DFT (r2SCAN) gives Ni2FeSe4 (space group C2/m) a magnetization M of 0.25 μ_B/atom.
DFT (r2SCAN) predicts that orthorhombic Ca₄Pd₃Cu (space group No. 25) has a compression modulus of 50 GPa.
the study of doping limits (r2SCAN+rVV10, against HSE06's band edges) gives Bi2SnTe4 (space group R-3m) an n-type dopability limit below the conduction-band minimum (CBM) of 0.286 eV and a p-type doping limit above the VBM of 0.03 eV.
DFT (r2SCAN) gives Nd3CuGa3 (space group C2/m) an E_f of -0.60 eV atom⁻¹.